RbCaAs (space group P4/nmm); DFT (r2SCAN); total magnetic moment per atom: 0.0 Bohr magnetons per atom
orthorhombic AgTaO3 (space group Cmcm); hybrid DFT (HSE06); total magnetic moment per atom: 0.0 Bohr magnetons per atom